Calculated properties

According to GGA-PBEsol, the band of the rock of NH2 bonded to Hf and Si (2 modes per cell) at the reacting site after the step N-H* + Hf(NEtMe)4 → N-Hf(NEtMe)3* + HNEtMe on α-cristobalite SiO2(101) with 4.9 NH2 per nm² (1.6 nm² cell) (remark: such values missed their lab check in r2SCAN+rVV10; one of several forms of this termination; the product may have lower forms; less sure, as it couples to atoms that were held) has a harmonic band position averaged over modes with intensities as weights of 522 cm-1. According to GGA-PBEsol, the band of the bend of SiH bonded to Ge and two Si (2 modes per cell) at the reacting site before the step SiH2Cl* → SiH* + HCl(g) (at two bonded surface atoms (Ge-SiH2Cl and Ge-H)) on H-terminated Si(110) (apart from the reaction site) (1.3 nm² cell) has a harmonic band position averaged over modes with intensities as weights of 588 cm-1.